Computed values

SevenNet-l3i5+D3(BJ) (machine-learned potential) run on ordered Ga0.2Al0.8As0.6Sb0.4 in Cm, neutral antimony-on-aluminum antisite defect (site 1 of 4), 30-atom supercell, elemental reference states finished: defect formation energy = 1.76 eV
r2SCAN run on Ti2N2ClBr in Pmm2, Te substituting for Br, 1 in 4 (remark: doubtful: it includes the strain energy of another functional's geometry) finished: substitution energy = 2.65 eV